Simulation summary

Compound	Space group	System	Method	Remark	Result	measured
CsCaLaBr6	P312, no. 149	-	r2SCAN+SOC	-	cell volume per atom 44.1 Å^3/atom	-
ordered In0.2Ga0.8P0.6As0.4	R3m, no. 160	+1% uniaxial strain along [11-20]	MGGAC	-	computed energy band gap 1.78 eV	-
Rb2Ca2SbBi	P4mm, no. 99	-	r²SCAN	-	lowest zone-centre optic mode frequency (negative when imaginary) 44.68 cm^-1; average high-frequency dielectric constant 5.735; orientationally averaged refractive index in the long-wavelength limit 2.395	-
WMoPt2	Pmmm	-	HSE	-	cell volume per atom 15.0 Å^3/atom	-
WMo2C3	Cm, no. 8	-	HSE12	-	density of electronic states g(E) within roughly 0.2 eV on either side of the Fermi level 0.125 states/eV per atom	-
Mg2C	Fm-3m	-	GGA-PBEsol	-	cell volume per atom 13.3 Å^3/atom	-
Hf2W3VC6	P3m1	-	r²SCAN	-	computed energy band gap 0.00 eV	-
In3GaAl2P6	P3m1, no. 156	-	GGA-PBEsol	doubtful	average high-frequency dielectric constant 9.867; lattice thermal conductivity at 300 K, averaged over x, y and z 25.39 W/m-K; phonon thermal conductivity perpendicular to the c-axis at 300 K 29.88 W/m-K; κ_ph ∥ c at 300 K 16.41 W/m-K; average lattice thermal conductivity of the isotopically pure crystal at 300 K 25.55 W/m-K; orientationally averaged refractive index in the long-wavelength limit 3.141	-
TiVB4	P6/mmm, no. 191	1 + 1 superlattice	r²SCAN	-	cell volume per atom 8.1 Å^3/atom	-
TiRuAl2	P4/mmm, no. 123	-	PET-OMAD-S (machine-learned potential)	-	G_VRH 72.68 GPa; Young's modulus E in the Hill approximation 184.3 GPa; c11 225.6 GPa; c12 94.73 GPa; c13 102.0 GPa; c33 158.3 GPa	-
Mg2HgZn3S6	P3m1, no. 156	-	HSEsol	-	cell volume per atom 21.2 Å^3/atom	-
Ti3TaAl4	C2, no. 5	-	MACE-MPA-0 (machine-learned potential)	-	E_f -0.31 eV atom⁻¹	-
TiIrCu	Cmcm, no. 63	at 7.5 GPa	HSEsol	-	density of electronic states g(E) within roughly 0.2 eV on either side of the Fermi level 0.177 states/eV per atom	-
Hf2Zr2CN3	P4mm, no. 99	-	GGA-PBEsol	-	c33 584.0 GPa; c44 142.9 GPa; ν_H 0.231; longitudinal wave velocity of the polycrystalline aggregate 6.926 km/s; shear sound speed (polycrystalline) 4.095 km/s; θ_D^el 592.6 K	-
Ni2AuSn	I4/mmm, no. 139	-	r²SCAN	-	cell volume per atom 14.4 Å^3/atom	-
Mg4RhAg	P4/mmm, no. 123	-	PET-OMAD-S (machine-learned potential)	without LO-TO splitting	highest Γ-point phonon frequency 333 cm^-1	-
ordered La2TiMg0.5Zn0.5N	I4/mmm, no. 139	-	r2SCAN+rVV10	-	density of electronic states g(E) within roughly 0.2 eV on either side of the Fermi level 0.672 states/eV per atom; spin polarization around the Fermi energy 29.09 %; maximum local spin moment 0.729 Bohr magnetons	-
LiAgHgSiSe3Te	P1, no. 1	-	optB88-vdW	-	cell volume per atom 27.1 Å^3/atom	-
D03-ordered Fe3Al	-	-	PBEsol+SOC	-	magnetic moment per atom 1.52 μB/atom	saturation moment per atom = 1.3 μB
GeS2	P4_2/nmc, no. 137	+1.2% shear strain between [100] and [001]	rev-vdW-DF2	-	E_strain 0.121 meV/atom; shear stress 0.144 GPa	-
Rh4Co	I4/m, no. 87	-	GGA-PBEsol	-	density of electronic states g(E) within roughly 0.2 eV on either side of the Fermi level 1.355 states/eV per atom; spin polarization around the Fermi energy -1.59 %; G_VRH 155.0 GPa; Young's modulus E in the Hill approximation 390.6 GPa; c11 450.6 GPa; c12 166.3 GPa	-
CuAu-ordered Ga0.5Al0.5N	-	at 10 GPa	PET-MAD-S 1.6 (machine-learned potential)	-	cell volume per atom 10.4 Å^3/atom	-
SrNi2Si2	I4/mmm, no. 139	-	LDA	-	density of electronic states g(E) within roughly 0.2 eV on either side of the Fermi level 0.595 states/eV per atom	-
Ba2SnPbO6	C2/m, no. 12	-	vdW-DF-cx	-	computed smallest valence-to-conduction band gap at the same k-point 0.466 eV	-